Calculated properties

| compound | symmetry | case | theory | result | experiment |
|---|---|---|---|---|---|
| KNa2SbI6 | P4/m | - | PET-MAD-S 1.6 (machine-learned potential) | formation energy from the elements -1.06 eV/atom | - |
| HfNbN₂ | P4/mmm | - | AM05 | DOS near EF (about ±0.2 eV) 0.440 states/eV per atom; average Fermi velocity 8.391 10⁵ m/s | - |
| MgCoO₂ | P4/mmm | - | DFT (PBEsol) | a 3.674 Å; unit cell dimension c 2.827 Å; density ρ 5.015 g/cc; average nearest-neighbour interatomic distance 1.957 Å | - |
| RuAl₂ | I4/mmm | -1% uniaxial strain parallel to [100] | DFT (PBE) | unit cell dimension c 8.500 Å; density ρ 6.132 g/cc; average nearest-neighbour interatomic distance 2.603 Å; minimum distance from Ru to its nearest neighbors 2.603 Å; maximum first-shell Ru–neighbour separation r_max 3.163 Å; ⟨ε⊥⟩ 0.285 % | unstrained RuAl2 (Fddd): density = 6.206 g/cm³ (X-ray) |